FeRuTe2Se2 [P2/m, no. 10]
functional: PET-OMat-S (machine-learned potential)
G$_{VRH}$: 61.81 GPa
Young's modulus (Voigt–Reuss–Hill average): 156.9 GPa
polycrystalline Poisson's ratio ν (Hill average): 0.269
longitudinal acoustic velocity (polycrystalline average): 4.988 km/s
shear sound speed (polycrystalline): 2.804 km/s
elastic Debye temperature θ$_{D}$: 341.8 K

monoclinic In$_{2}$Sc$_{5}$N$_{7}$ [C2/m], -2.25% (001) biaxial strain, out-of-plane dimension fixed
functional: PW91
electron effective mass m*: 0.38 m₀

In2Hf2O5Se2 [I4/mmm], at 4 GPa
functional: PBEsol
average volume per atom: 16.4 Å³ per atom

tetragonal GaPO$_{4}$ [I$\bar{4}$]
functional: BLYP
elastic modulus C$_{33}$: 57.06 GPa
elastic modulus C$_{44}$: 22.87 GPa
polycrystalline Poisson's ratio ν (Hill average): 0.197
longitudinal acoustic velocity (polycrystalline average): 4.430 km/s
shear sound speed (polycrystalline): 2.721 km/s
elastic Debye temperature θ$_{D}$: 353.1 K